Computed values

With r2SCAN+rVV10, we obtain for GaEt3 adsorbed on β-Si3N4(0001) with 6.0 F and 6.0 NH per nm² (molecular adsorption, coverage 0.67 nm⁻²) a shortest bond from adsorbate Ga to surface F of 2.44 Å.
With r2SCAN+rVV10, we obtain for GaEt3 adsorbed on Si(100)-(2×1), with one F on each dimer atom (molecular adsorption, coverage 0.85 nm⁻²) (remark: at best metastable, as a reacted form is lower in r2SCAN+rVV10) a shortest bond from adsorbate Ga to surface F of 2.42 Å and a largest change in Ga-C bond length on adsorption of 0.016 Å.